Simulation summary

[r2SCAN] amorphous phase of In-Ga-Zn-O with 2:3:1 cation stoichiometry, In atom (bonded to 6 O; 3.45 Å from the defect) at an O vacancy with one H 2.6 Å away (charge -1; as H on metal; the missing O was bonded to 3 In; the metals nearest to the vacant site are In at 1.5 Å, In at 2.0 Å, In at 2.3 Å, Ga at 3.1 Å and Zn at 3.2 Å) (remark: such values missed their lab check, which had only other elements; a learned potential made the glass; metals trap two of the electrons, and in HSE06 such forms are almost never as stable as charge +1): quadrupole coupling C_Q of ¹¹⁵In = 253 MHz, field-gradient asymmetry η = 0.69
[r2SCAN] Re (space group P6₃/mmc, No. 194), Cd diffusion by exchange with a vacancy, on Re's site, paired with a vacancy of Re: Bader charge of Cd (at the transition state) = 0.08 e, magnetic moment of Cd (at the transition state) = 0 μB, relaxation volume (at the transition state) = 0.1 Å³, shortest Cd-Re distance (at the transition state) = 2.77 Å
[PBEsol on rescaled r²SCAN geometries] TiN (space group Fm3̄m, No. 225), cleavage through a sheet of W on Ti sites in the (100) plane, 2.79 W per nm² or 1 per 4 primitive cells of the plane, neutral cell, cut between atomic planes 2.12 Å apart, with Ti and N outermost on both sides (remark: not checked against measurements; may be of another magnetic state): change in the relaxed work of separation per W atom (its segregation energy from the crystal to the new surface, negative if it embrittles) = -0.15 eV, relative change in the relaxed work of separation (from the pure crystal's) = -2.3 %, relaxed work of separation (both faces together) = 2.91 J/m²
[HSE06] zinc-blende GaAs (space group F-43m), Pt on Ga's site, charge -2, spin 1/2, about Cs symmetry, nucleus: As with 4 Ga at 2.45 to 2.47 Å, 6.1 Å from the atom with the most spin, mean of 2 alike: quadrupole coupling eQVzz/h of ⁷⁵As = -13.9 MHz, field-gradient asymmetry η = 0.48, net spin on the atom (in its Voronoi cell) = 0.022 electrons, net s spin on the atom (in its PAW sphere) = 0.002 electrons, net p spin on the atom (in its PAW sphere) = 0.011 electrons
[r2SCAN] AuSn (space group P63/mmc), NiAs-type structure, in tension along [0001], other stresses relaxed: transverse strain (perpendicular to the load and to [2-1-10], at 10% tensile strain) = -3.7 %
[PBEsol] Ni₃Al (space group Pm3̄m, No. 221), L12 structure, in shear on (111) along [1-10], other stresses relaxed: volume change (at 1.4% shear strain) = 0.0 %, volume change (at 3.5% shear strain) = 0.0 %, volume change (at 7% shear strain) = 0.1 %, volume change (at 10.5% shear strain) = 0.1 %, volume change (at 14% shear strain) = 0.2 %, volume change (at 16.2% shear strain) = 0.2 %
[HSE06] wurtzite ZnO (space group P63mc), Ag on Zn's site next to N on O's site, charge +1, spin 1/2, about Cs symmetry, nucleus: O with 4 Zn at 1.95 to 1.99 Å, 4.78 Å from the atom with the most spin, mean of 2 alike (remark: this charge is never the stable one; the ground state is unsure): principal ¹⁷O hyperfine value (smallest in size) = 5.00 MHz, principal ¹⁷O hyperfine value (middle in size) = 5.13 MHz, principal ¹⁷O hyperfine value (largest in size) = 12.4 MHz, core-polarization part of the isotropic ¹⁷O hyperfine coupling = -1.98 MHz
[r²SCAN+rVV10] non-crystalline Al₂O₃ carrying 7.2 fluorine atoms per nm² of surface, surface O atom (bonded to 3 Al; 3.7 Å below the adsorbate-free surface's top heavy atom) beside intact adsorbed AlMe2(OiPr), coverage 0.90 per nm² (remark: one small patch, and a learned potential made the glass; the surface is metastable, as it has a lower form; a bond of the surface opens): shortest bond length O-Al = 1.78 Å, longest bond length O-Al = 1.86 Å